Computed values

Pr3ZrSb5 in P63/mcm
functional: DFT-r2SCAN
width of the hyperbolic range of photon energy: 0.00 eV
chroma C*: 3
lightness L*: 77.4
redness a*: 0.00
yellowness b*: 3
least plasma energy over polarisations: 2.04 eV

HgSiN2 in Pna21
functional: r²SCAN's bands fitted to HSE06's (with spin-orbit coupling)
band gap of the bands used, in HSE06 with spin-orbit coupling: 1.62 eV

AgZn2InS4 in I-42m
functional: DFT-r2SCAN
lattice thermal conductivity in its best direction at 300 K by the Boltzmann equation in r2SCAN: 3.96 W/(m K)

SrLaZnRuO6 in Pc
functional: DFT-r2SCAN
remark: without scattering by spins
lattice thermal conductivity along a at 300 K by the Boltzmann equation in r2SCAN: 3.20 W/(m K)
lattice thermal conductivity along b at 300 K by the Boltzmann equation in r2SCAN: 2.63 W/(m K)
lattice thermal conductivity along c at 300 K by the Boltzmann equation in r2SCAN: 3.39 W/(m K)
mean lattice thermal conductivity with one isotope of each element at 300 K by the Boltzmann equation in r2SCAN: 3.03 W/(m K)
lattice thermal conductivity in its best direction at 300 K by the Boltzmann equation in r2SCAN: 3.40 W/(m K)